Calculated properties

- orthorhombic NbRuAl (Amm2): SCAN formation energy per atom -0.45 eV atom⁻¹
- tetragonal Na2SrCdSb2 (P-4m2): HSE (remark: doubtful) hole eff. mass (directional harmonic avg.) 0.664 m_0
- Pb6S2SeTe3 (Pmmm), -1.5% biaxial strain in the (001) plane: r²SCAN energy relative to the unstrained structure 4.251 meV/atom, average in-plane stress (tensile positive) -1.477 GPa
- Zn3P2O8 (P-1), -0.75% uniaxial strain along [010]: GW (G0W0@r2SCAN) theoretical smallest valence-to-conduction band gap at the same k-point 6.357 eV